r²SCAN gives silicon-doped cubic BN (space group F-43m), 1.56% N-site substitution, 1.3×10²¹ cm⁻³ (periodic array of neutral dopants, at the undoped r2SCAN lattice, site symmetry 3m, no spin-orbit coupling) (remark: not checked against measurements; another form is close in energy, and other methods may prefer it) a calculated mean energy of the lowest minority-spin Si p level in the gap (above the valence band edge) of 1.67 eV, a calculated bottom of the lowest minority-spin Si p level in the gap (above the valence band edge) of 1.49 eV, a calculated top of the lowest minority-spin Si p level in the gap (above the valence band edge) of 1.90 eV, a filling of the lowest minority-spin Si p level in the gap of 100 % and a share on Si of the lowest minority-spin Si p level in the gap of 27 %.